formula  space group  functional  remark  heat of formation [eV atom⁻¹]
SrCa2Cd  P4mm  DFT (PBEsol)  -  -0.2
YGa2Si2  P-3m1  AM05  -  -0.4
tetragonal Cu2HgSiSe4  I-42m, tetragonal  PBEsol+D3  -  -0.2
tetragonal Rb4TlBr5  I4, tetragonal  DFT (PBEsol)  -  -1.7
tetragonal PbAg2Se2  I4/mmm, tetragonal  MS2  -  -0.1
MgLaNi2Bi2  P-3m1  SevenNet-0 (machine-learned potential)  doubtful: it relaxed to a cell whose proportions differ from the given one's by over 8%  -0.4
triclinic AgAlCOCl4  P-1, triclinic  MACE-MPA-0+D3(BJ) (machine-learned potential)  -  -1.2
cubic Mg3InN  Pm-3m, cubic  DFT (PBEsol)  -  -0.4
monoclinic Pb2Sn2SeSTe2  P2/m, monoclinic  DFT (r2SCAN)  -  -0.4
orthorhombic Li2GeSe3  Imm2, orthorhombic  DFT (LDA)  -  -0.7
Ra2ZrSnO6  Fm-3m  r2SCAN+D3(BJ)  doubtful: it includes the strain energy of another functional's geometry  -3.0
rhombohedral Zr3Si4C7  R3m, rhombohedral  hybrid DFT (HSE06)  -  -0.1
W3Ir  Pm-3n  DFT (LDA)  -  0.0
tetragonal ScTaO4  I41/a, tetragonal  DFT (LDA)  -  -3.5
tetragonal MgAg2PbS4  P-42m, tetragonal  DFT (r2SCAN)  -  -0.5
tetragonal Lu2RhNi  P4/mmm, tetragonal  hybrid DFT (HSE06)  -  -0.8
tetragonal CaHfN2  I41/amd, tetragonal  DFT (LDA)  doubtful: it includes the strain energy of another functional's geometry  -1.9
Ta2AgAl  I4/mmm  hybrid DFT (HSE06)  -  0.0
monoclinic Zn4SeS2Te  Cm, monoclinic  DFT (LDA)  doubtful: it includes the strain energy of another functional's geometry  -0.6
orthorhombic ZnHgS2  Pmn21, orthorhombic  DFT (PBEsol)  -  -0.4
rhombohedral Zn3Al2S5Se  R3, rhombohedral  MACE-MPA-0 (machine-learned potential)  -  -0.9
tetragonal AgMgAsS4  I-4, tetragonal  MACE-MPA-0 (machine-learned potential)  -  -0.4
rhombohedral BiSb3STe5  R3m, rhombohedral  SCAN+rVV10  -  -0.1
KNa2H3  Immm  RPA@r2SCAN  -  -0.3